the reaction 6 [AlH(CH3)2]2(g) + 1/2 [ScBr3]2(g) → Al3Sc(s) + 6 Al(CH3)3(g) + 3 Al(CH3)2Br(g) + 6 H2(g) was studied in rev-vdW-DF2 (remark: this method missed its lab check, putting depositions too far uphill), where its ZPE-uncorrected reaction energy (electronic energies only) equals 3.73 eV, its Δ_rG at 200 °C, p_i = 1 bar for every gas equals -2.45 eV, its Δ_rG at 300 °C, p_i = 1 bar for every gas equals -3.63 eV and its Δ_rG at 400 °C, p_i = 1 bar for every gas equals -4.82 eV.
the reaction Ru(dmbd)(CO)3(g) + 12 H2O(g) → Ru(s) + 6 CO2(g) + 3 CO(g) + 17 H2(g) (dmbd: 2,3-dimethylbutadiene) was studied in r²SCAN+rVV10//rev-vdW-DF2 (remark: this method missed its lab check, putting depositions too far uphill), where its ZPE-uncorrected reaction energy (electronic energies only) equals 10.51 eV, its Δ_rG at 200 °C, p_i = 1 bar for every gas equals 0.26 eV, its Δ_rG at 300 °C, p_i = 1 bar for every gas equals -1.22 eV and its Δ_rG at 400 °C, p_i = 1 bar for every gas equals -2.73 eV.
the reaction Ni(tmeda)Cl2(g) + 11 AlH(CH3)2(g) → NiAl3(s) + 6 Al(CH3)3(g) + 2 Al(CH3)2Cl(g) + tmeda(g) + 11/2 H2(g) (tmeda: tetramethylethylenediamine) was studied in optB88-vdW//rev-vdW-DF2 (remark: this method missed its lab check, putting depositions too far uphill), where its ZPE-uncorrected reaction energy (electronic energies only) equals -7.82 eV, its Δ_rG at 200 °C, p_i = 1 bar for every gas equals -8.33 eV, its Δ_rG at 300 °C, p_i = 1 bar for every gas equals -8.47 eV and its Δ_rG at 400 °C, p_i = 1 bar for every gas equals -8.61 eV.
Within r²SCAN+rVV10//rev-vdW-DF2, the reaction 7/4 ZrI4(g) + 1/2 Si2Cl6(g) + 7/2 H2(g) → ZrSi(s) + 3/4 ZrCl4(g) + 7 HI(g) (remark: this method missed its lab check, putting depositions too far uphill) is found to have a ZPE-uncorrected reaction energy (electronic energies only) of 5.46 eV, a Δ_rG at 200 °C, p_i = 1 bar for every gas of 3.85 eV, a Δ_rG at 300 °C, p_i = 1 bar for every gas of 3.56 eV and a Δ_rG at 400 °C, p_i = 1 bar for every gas of 3.28 eV.
Within optB88-vdW//rev-vdW-DF2, the reaction TiCpCl3(g) + 7 SiH3Cl(g) → TiSi2(s) + 5 SiCl2(g) + 5/2 C2H2(g) + 21/2 H2(g) (remark: this method missed its lab check, putting depositions too far uphill) is found to have a ZPE-uncorrected reaction energy (electronic energies only) of 12.73 eV, a Δ_rG at 200 °C, p_i = 1 bar for every gas of 5.66 eV, a Δ_rG at 300 °C, p_i = 1 bar for every gas of 4.36 eV and a Δ_rG at 400 °C, p_i = 1 bar for every gas of 3.05 eV.
the reaction Ni(acac)2(g) + 1/3 Si3H8(g) → NiSi(s) + 2 Hacac(g) + 1/3 H2(g) (Hacac: acetylacetone (enol), acac: acetylacetonate) was studied in RPBE//rev-vdW-DF2 (remark: this method missed its lab check, putting depositions too far uphill), where its ZPE-uncorrected reaction energy (electronic energies only) equals -1.63 eV, its Δ_rG at 200 °C, p_i = 1 bar for every gas equals -2.27 eV, its Δ_rG at 300 °C, p_i = 1 bar for every gas equals -2.41 eV and its Δ_rG at 400 °C, p_i = 1 bar for every gas equals -2.55 eV.
Within optB88-vdW//rev-vdW-DF2, the reaction Mo((CH3)3CN)2(N(CH3)2)2(g) + 2 SiH3CH3(g) → MoSi2(s) + 2 (CH3)3CNH2(g) + 2 CH3NCH2(g) + C2H4(g) + 3 H2(g) (remark: this method missed its lab check, putting depositions too far uphill) is found to have a ZPE-uncorrected reaction energy (electronic energies only) of 1.63 eV, a Δ_rG at 200 °C, p_i = 1 bar for every gas of -1.65 eV, a Δ_rG at 300 °C, p_i = 1 bar for every gas of -2.28 eV and a Δ_rG at 400 °C, p_i = 1 bar for every gas of -2.92 eV.
the reaction Ni(acac)2(g) → Ni(s) + 5/2 C2H4(g) + 4 CO(g) + CH4(g) (acac: acetylacetonate) was studied in rev-vdW-DF2 (remark: this method missed its lab check, putting depositions too far uphill), where its ZPE-uncorrected reaction energy (electronic energies only) equals 5.74 eV, its Δ_rG at 200 °C, p_i = 1 bar for every gas equals 0.29 eV, its Δ_rG at 300 °C, p_i = 1 bar for every gas equals -0.73 eV and its Δ_rG at 400 °C, p_i = 1 bar for every gas equals -1.74 eV.